- RbAg<sub>3</sub>Au<sub>2</sub> in P6/mmm, #191: phonons alone in PBEsol, at 300 K, with spin-orbit coupling ρ<sub>ph</sub>(300 K) with SOC 8.38 uOhm cm, conduction-electron mean free path at room temperature with spin-orbit effects included 22.3 nm
- ScHfN<sub>2</sub> in R-3m, #166: phonons alone in PBEsol, at 300 K, with spin-orbit coupling ρ<sub>ph</sub>(300 K) with SOC 10.13 uOhm cm, conduction-electron mean free path at room temperature with spin-orbit effects included 10.5 nm
- RbY<sub>4</sub>BiTe<sub>4</sub> in R3m, #160: phonons alone in PBEsol, at 300 K, with spin-orbit coupling ρ<sub>ph</sub>(300 K) with SOC 60.14 uOhm cm, conduction-electron mean free path at room temperature with spin-orbit effects included 5.2 nm
- SbPo2Te2 in R-3m: phonons alone in PBEsol, at 300 K, with spin-orbit coupling ρ<sub>ph</sub>(300 K) with SOC 35.86 uOhm cm, conduction-electron mean free path at room temperature with spin-orbit effects included 4.6 nm
- iridium(IV) oxide in Pbcn, #60: phonons alone in PBEsol, at 300 K, with spin-orbit coupling ρ<sub>ph</sub>(300 K) with SOC 65.18 uOhm cm, conduction-electron mean free path at room temperature with spin-orbit effects included 4.5 nm
- Po<sub>2</sub>Te<sub>3</sub> in R-3m, #166: phonons alone in PBEsol, at 300 K, with spin-orbit coupling ρ<sub>ph</sub>(300 K) with SOC 22.79 uOhm cm, conduction-electron mean free path at room temperature with spin-orbit effects included 5.3 nm
- Rh3InBi2 in P63/mcm: phonons alone in PBEsol, at 300 K, with spin-orbit coupling ρ<sub>ph</sub>(300 K) with SOC 30.25 uOhm cm, conduction-electron mean free path at room temperature with spin-orbit effects included 5.2 nm
- Ta<sub>2</sub>VRe<sub>2</sub> in P4/mmm, #123: phonons alone in PBEsol, at 300 K, with spin-orbit coupling ρ<sub>ph</sub>(300 K) with SOC 5.93 uOhm cm, conduction-electron mean free path at room temperature with spin-orbit effects included 28.9 nm
- Hf<sub>2</sub>TlC MAX phase: phonons alone in PBEsol, at 300 K, with spin-orbit coupling ρ<sub>ph</sub>(300 K) with SOC 12.36 uOhm cm, conduction-electron mean free path at room temperature with spin-orbit effects included 18.2 nm
- Hf2BeB in Amm2: phonons alone in PBEsol, at 300 K, with spin-orbit coupling ρ<sub>ph</sub>(300 K) with SOC 48.21 uOhm cm, conduction-electron mean free path at room temperature with spin-orbit effects included 2.5 nm
- RbZn<sub>2</sub>Sb<sub>2</sub> in I4/mmm, #139: phonons alone in PBEsol, at 300 K, with spin-orbit coupling ρ<sub>ph</sub>(300 K) with SOC 36.02 uOhm cm, conduction-electron mean free path at room temperature with spin-orbit effects included 7.7 nm